formula  space group  expt.  functional  formation energy from the elements [eV/atom]
PdAg2Se  Cmcm  -  r²SCAN+rVV10  -0.15
ReAu3AlSi  P4/nmm  -  r2SCAN  -0.28
hexagonal TaErHoB₆  #183  -  r²SCAN+rVV10  -0.81
cubic Be₄ON₂  #227  -  r²SCAN+rVV10  -1.57
tetragonal ordered Mn₂Sn₀.₅Ge₀.₅  #129  -  r2SCAN  -0.02
CrB6O12  R-3  -  r²SCAN+rVV10  -2.23
cubic Ti₇N₈  #215  -  r2SCAN  -1.81
triclinic BiCs₂₀As₃S₁₆F₈  #1  -  HSEsol  -1.53
orthorhombic Rh₂BaB₂  #70  -  r2SCAN  -0.54
rhombohedral Hf₂₁Sc₆C₂₅  #166  -  PBEsol  -0.84
BaMgVN3  Cmcm  -  r2SCAN  -1.06
orthorhombic Al₃Co₂La  #63  -  r2SCAN  -0.46
rhombohedral V₇N₆  #148  -  r2SCAN  -1.19
tetragonal BiAsO₄  #141  BiAsO4 (phase not stated): formation enthalpy = -795.21 kJ/mol, or -1.3736 eV/atom (298.15 K)  r2SCAN  -1.41
Mn2Al5  Cmcm  -  r2SCAN  -0.20
tetragonal CuW₂₅Si₄₉  #107  -  r2SCAN  -0.29
BaO  Cmcm  BaO (Fm-3m): formation enthalpy = -553.5 kJ/mol  r2SCAN  -2.65
La4CrHfRu2O12  P21/c  -  r2SCAN  -2.94
orthorhombic Ga₈Zn₃O₃N₈HF  #31  -  HSE06+D3  -0.96
Ru2MnSn  Fm-3m  -  r2SCAN  -0.22
tetragonal W₄Nb  #87  -  r2SCAN  -0.05
monoclinic Be₂Au₄O₈H₃F₃  #11  -  PBE0  -1.08
InGa3O6  R3m  -  HSE06+D3  -1.88
orthorhombic VUO₅  #57  -  r²SCAN+U  -2.91
rhombohedral Sc₂Rb₂Te₃S  #160  -  r²SCAN+rVV10  -1.58
rhombohedral InZn₅Te₆  #160  -  r2SCAN  -0.50
hexagonal Sn₅In₁₄Ni₂₁Sb₂  #191  -  r2SCAN  -0.20
tetragonal Ta₅SeS  #107  -  r²SCAN+D4  -0.53
tetragonal MnCrTaSi₆  #107  -  r2SCAN  -0.24
orthorhombic ZnSe₂O₅  #60  formation enthalpy = -888.3 kJ/mol (298 K, approximate, derived from dissolution enthalpy, acid solution calorimetry)  r²SCAN+rVV10  -1.06
rhombohedral Ga₃Ni₂LiNa  #160  -  r2SCAN  -0.25
NiCu4Ge  P4/nmm  -  r2SCAN  -0.05